First-principles data

## CdZn₅SeTe₅ (space group P3m1), neutral Se antisite on the Te site (site 3 of 5), 36 atoms per supercell, pure elements as reference
HSE06 results
remark: doubtful: it includes the strain energy of another functional's geometry
formation energy: -0.4 eV

## SrHfPd2 (space group P4/mmm), neutral Pd vacancy, 32-atom cell, from the pure elements
r²SCAN results
formation energy: 2.2 eV

## HfWTi2O8 (space group C2/m), neutral Li interstitial, 36-atom cell, from the pure elements
HSE06 results
remark: doubtful: it includes the strain energy of another functional's geometry
formation energy: -0.7 eV

## Pt₄GaSn (space group P4/mmm), neutral Pt antisite on the Sn site, 24 atoms per supercell, pure elements as reference
vdW-DF-cx results
remark: doubtful: it includes the strain energy of another functional's geometry
formation energy: 2.6 eV

## SrAgO₂ (space group P4/mmm), neutral vacant O site, 32 atoms per supercell, pure elements as reference
MS-B86bl results
remark: doubtful: it includes the strain energy of another functional's geometry
formation energy: 1.6 eV

## Ti₂PBi (space group P6₃/mmc), neutral Bi antisite on the P site, 32 atoms per supercell, pure elements as reference
r²SCAN results
formation energy: 3.5 eV

## V₃Te₂ (space group I4/mmm), neutral vacant vanadium site (9-fold site), in the tellurium-rich limit, using a cell of 25 atoms
HSE06+D3(BJ) results
remark: doubtful: it includes the strain energy of another functional's geometry
formation energy: 1.8 eV

## Ga₆P₃As₂Sb (space group Pm), neutral vacant Ga site (site 1 of 6), 24 atoms per supercell, pure elements as reference
PBEsol results
remark: doubtful
formation energy: 3.5 eV

## B33 HfPt (space group Cmcm), neutral vacant Pt site, in the hafnium-rich limit, using a cell of 24 atoms
r²SCAN results
formation energy: 1.3 eV

## YbRh2 (space group Fd-3m), neutral Rh-on-Yb antisite, 24-atom cell, Yb-rich
OFR2 results
remark: doubtful: it includes the strain energy of another functional's geometry
formation energy: 4.5 eV

## La₂YNi (space group Pnma), neutral La self-interstitial, 32 atoms per supercell, pure elements as reference
GAM results
remark: doubtful: it includes the strain energy of another functional's geometry
formation energy: 3.4 eV

## KCrS₂ (space group R3m), neutral K self-interstitial, 28 atoms per supercell, pure elements as reference
r²SCAN+rVV10 results
formation energy: 2.4 eV

## Ge₂Sb₄STe₇ (space group Cm), neutral S antisite on the Ge site (6-fold site), 42 atoms per supercell, pure elements as reference
LDA results
remark: doubtful: it includes the strain energy of another functional's geometry
formation energy: 0.9 eV

## β-LiPb (space group Pm-3m), neutral Pb-on-Li antisite, 32-atom cell, Pb-rich
r²SCAN+rVV10 results
formation energy: 0.7 eV

## Lu₄Se₃S (space group Pm3̄m), neutral vacant Lu site (next to 6 Se), 32 atoms per supercell, pure elements as reference
optB88-vdW results
remark: doubtful: it includes the strain energy of another functional's geometry
formation energy: -0.8 eV

## NbFeB₄ (space group P6/mmm), neutral vacant Fe site, 24 atoms per supercell, pure elements as reference
r²SCAN results
formation energy: -0.7 eV

## HfZrN₂O (space group I4mm), neutral vacant Zr site, 25 atoms per supercell, pure elements as reference
vdW-DF-cx results
remark: doubtful: it includes the strain energy of another functional's geometry
formation energy: 13.6 eV

## CoGeTe (space group Pbca), neutral Te antisite on the Co site, 24 atoms per supercell, pure elements as reference
r²SCAN+rVV10 results
formation energy: 3.4 eV

## Cs4ZnAs2 (space group R-3m), neutral Cs vacancy (4-fold site), 28-atom cell, from the pure elements
PET-OMat-S (machine-learned potential) results
formation energy: 1.0 eV

## InAl₂As₂Sb (space group P3m1), neutral vacant Sb site (next to 1 Al and 3 In), 48 atoms per supercell, pure elements as reference
LDA results
remark: doubtful: it includes the strain energy of another functional's geometry
formation energy: 1.1 eV

## TiV2Mn (space group Immm), neutral Mn vacancy, 36-atom cell, from the pure elements
PBEsol results
formation energy: 2.5 eV

## MoCo₂Al (space group P4/mmm), neutral interstitial C atom, 32 atoms per supercell, pure elements as reference
PET-OMat-S (machine-learned potential) results
formation energy: 0.4 eV

## NaSr3TaO6 (space group R-3c), neutral Na vacancy, 44-atom cell, from the pure elements
HSE06 results
remark: doubtful: it includes the strain energy of another functional's geometry
formation energy: 4.1 eV

## HfRhPdSn (space group F4̄3m), neutral vacant Rh site, 32 atoms per supercell, pure elements as reference
HSE06 results
remark: doubtful: it includes the strain energy of another functional's geometry
formation energy: 1.8 eV